First-principles data

Ge [Fd-3m], interstitial Li at the extrinsic stacking fault on (111), charge +1, relative to its lowest site in the bulk / PBEsol on rescaled r2SCAN geometries (VASP) (remark: not checked against measurements) / segregation energy at a site with 4 germanium neighbours, 0.4 Å from the fault centre: -0.040 eV / segregation energy at a site with 6 germanium neighbours, 3.3 Å from the fault centre: -0.101 eV
silicon carbide [P6_3mc, no. 186], interstitial sodium at a (0001) single Shockley-type stacking fault, (3,1) in Zhdanov notation,, 4H structure, stacking in Zhdanov notation toward the Si-polar face, net charge +1, ΔE = E(site) − E(most stable bulk site on the polar fault's lower-energy side) / PBEsol on rescaled r2SCAN geometries (VASP) (remark: not checked against measurements; uncertain by about 0.005 eV from the potential step across the fault) / E_site (2.2 Å from the fault midplane toward the anion face, neighbors: 4 C): 1.339 eV / E_site (5.0 Å from the fault midplane toward the cation face, neighbors: 3 C + 3 Si): 0.007 eV